Calculated properties

[GGA-PBEsol] In4TeS3 (Fmm2) (remark: doubtful: the cell and its end members may not have kept one structure): E_mix (ref. InTe and InS, both I4/mcm) = 26.09 meV atom⁻¹
[PET-MAD-S 1.6 (machine-learned potential)] ordered InTe0.5S0.5 (Ima2, No. 46) (remark: doubtful: the cell and its end members may not have kept one structure): E_mix (ref. InTe and InS, both I4/mcm) = 26.68 meV atom⁻¹